Compound	Case	Theory	Remark	Area share of the (100) faces [%]	Area share of the (001) faces [%]	Area share of the (-201) faces [%]	Area share of the (010) faces [%]
the Wulff shape of θ (C2/m) Al2O3	with water at a chemical potential of -1.5 eV from a free molecule's energy at 0 K, built from the faces (-201), (001), (010), (100)	r2SCAN+rVV10	not checked against measurements	34	24	18	24